compound & space group & case & method & remark & result \\
\hline
O/PdSi(010), MnP-type substrate, one adsorbed O atom per cell & - & simulation cell covering 137 Å² of surface & DFT-r2SCAN & not checked against measurements & fraction of reflected electrons that keep their in-plane wavevector 0.63; fraction of electrons reflected into another band 0.50 \\
CH on Al/Co-terminated CoAl(110) & - & - & optB88-vdW//rev-vdW-DF2 & the same calculation in rev-vdW-DF2 missed its lab check & formation energy (against CH4(g) and H2(g)) 0.93 eV \\
a-InGaZnO$_{4}$ (low density, 5.24 g/cc) & - & O atom (bonded to 3 Ga; 3.87 Å from the defect) at an O vacancy (charge 0; the missing O was bonded to 1 Ga and 3 Zn; nearest metals Ga at 1.6 Å, Zn at 1.7 Å, Zn at 2.5 Å, Zn at 2.6 Å and Zn at 3.7 Å) & LAK on r2SCAN geometries & such values missed their lab check; a learned potential made the glass & quadrupole coupling C_Q of ¹⁷O 5.50 MHz \\
gaseous Co(CO)2(NO)(NH3) & - & name: amminedicarbonyl(nitrosyl)cobalt & binary-encounter-Bethe (BEB) theory on Hartree-Fock orbitals with an ωB97M-V threshold & not checked against measurements; its ionization threshold is unsure; Hartree-Fock's electronic state may differ from DFT's; spin-contaminated & total electron-impact ionization cross section at 50 eV 11.0 Å²; total electron-impact ionization cross section at 70 eV 12.6 Å²; total electron-impact ionization cross section at 100 eV 13.2 Å²; total electron-impact ionization cross section at 200 eV 11.8 Å²; total electron-impact ionization cross section at 500 eV 7.69 Å²; total electron-impact ionization cross section at 1000 eV 4.88 Å² \\
antipolar orthorhombic (Pbca) HfO2 with Sn on 3.12% of the cation sites and uncompensated vacancies on 1.56% of the O sites & - & stress-free, one quasi-random Hf31SnO63 cell & DFT-PBEsol & not checked against measurements & energy relative to the polar Pca21 phase -11.7 meV per formula unit \\
zinc-blende InP & F-43m & Re on In's site, neutral, 1e20 defects/cm³, 300 K, relaxation-time approximation & PBEsol (partly with r2SCAN force constants) + T-matrix and Boltzmann transport & the same calculation in r2SCAN missed its lab check; from a small supercell, whose images affect the defect strongly & phonon frequency (below which 50% of the heat is carried) 1.2 THz; phonon mean free path (below which 50% of the heat is carried) 530 nm \\
zinc-blende AlAs & F-43m & La on Al's site, neutral & DFT-PBEsol & its small supercell probably lowers the symmetry; from a small supercell, whose images affect the defect strongly & distance from La to As (the 4 nearest As) 2.82 Å; stretching force constant between La and As (the 4 nearest As) 6.5 eV/Å² \\
cubic In$_{3}$AlAs$_{4}$ & P$\bar{4}$3m & Mg at an interstitial site, atomically ordered alloy & r2SCAN+rVV10 with HSE06 band edges & a further charge may be stable; a lower state may be missing & highest stable charge 2 e; lowest stable charge 0.00 e \\